| Compound | Space group | Method | E_f [eV/atom] |
|---|---|---|---|
| tetragonal Sr3Ti2PbO9 | #123 | DFT (PBE) | -2.59 |